Simulation summary

## C40 VSi₂
RPBE results
lattice parameter a: 4.593 Å
c-axis length: 6.399 Å
experimental value: a = 4.6, c = 6.4 Å (hexagonal)